DFT results

bare C54-TiSi2(001), surface Ti atom (bonded to H and 8 Si; level with the adsorbate-free surface's top heavy atom) beside intact adsorbed trisilylamine, coverage 0.64 per nm² by RPBE ΔSCF on r2SCAN+rVV10 geometries (remark: its lab check passed, but had no case like this; the thin slab distorts; the surface is metastable, as it has a lower form; at best metastable, as a reacted form is lower; a bond of the surface opens) => Ti 2p3/2 binding energy shift relative to the substrate peak 0.30 eV
TiN(100) (clean surface), surface Ti atom (bonded to 5 N, and to O of the adsorbate; level with the adsorbate-free surface's top heavy atom; one of 2 alike) beside reacted EtCOOH (split into C3H5O2 (on Ti) and H (on Ti)), surface coverage 0.86 nm⁻² by PBEsol ΔSCF on r2SCAN+rVV10 geometries (remark: its lab check passed, but had no case like this; other products may be lower) => Ti 2p3/2 binding energy shift relative to the substrate peak 0.33 eV
TiO2(001) (anatase, hydroxylated, terminal OH at 4.7 nm⁻²), Ti atom (in C6H15O3Ti; bonded to 3 O, and to 2 O of the surface) of the adsorbed product of the step O-Ti(OiPr)3* + H2O → O-Ti(OH)(OiPr)2* + iPrOH (earlier: Ti(OiPr)4 binds at O-H and loses OiPr as iPrOH), surface coverage 0.78 nm⁻² by r2SCAN ΔSCF on r2SCAN+rVV10 geometries (remark: not checked against measurements; the real surface's full reconstruction is left out; the product may have lower forms; less sure for a transition metal in a compound) => core-level Ti 2p3/2 binding-energy shift (relative to Ti bonded to 4 O in gaseous Ti(OiPr)4) 0.73 eV, initial-state part of the Ti 2p3/2 shift (relative to Ti bonded to 4 O in gaseous Ti(OiPr)4) 1.79 eV, final-state (screening) part of the Ti 2p3/2 shift (relative to Ti bonded to 4 O in gaseous Ti(OiPr)4) -1.06 eV